DFT results

Task: estimate the DFT (r2SCAN) result for Si_i at the 90° C-core Shockley partial in the basal plane of SiC (carborundum) (P63mc, No. 186) (4H polytype, Burgers vector 1/3⟨1-100⟩, line along ⟨11-20⟩, glide plane (0001), core structure: glide set, with the double-period reconstruction, one defect per 12.3 Å of line).
Answer: distance of its best site from the core's centre (charge +1) 0.6 Å and excess Voronoi volume of its best site in the clean core (charge +1) -1.0 %

Task: estimate the DFT (r2SCAN) result for the Ge vacancy at the Lomer dislocation in Ge (germanium) (Fd-3m, No. 227) (Burgers vector 1/2⟨110⟩, line along ⟨110⟩, glide plane (001), core structure: 5/7 ring, one defect per 16.1 Å of line) (remark: the crystal between the cell's cores is strongly sheared).
Answer: distance of its best site from the core's centre (charge 0) 4.4 Å